First-principles data

We ran DFT-r2SCAN on the neutral Po(Sr) defect in monoclinic Sr2MgPoO6 (space group C2/m) (simulation box of 30 atoms) and found that its mean radial displacement of the defect's first coordination shell (positive outward) is -0.348 Å and its displacement d_max of the most displaced host atom is 0.502 Å.
When the neutral Ni(Cu) defect in monoclinic Sc2HfNiCu2Al3 (space group Cm) (simulation box of 27 atoms) is calculated with DFT-r2SCAN, the mean radial displacement of the defect's first coordination shell (positive outward) is -0.036 Å and the displacement d_max of the most displaced host atom is 0.064 Å.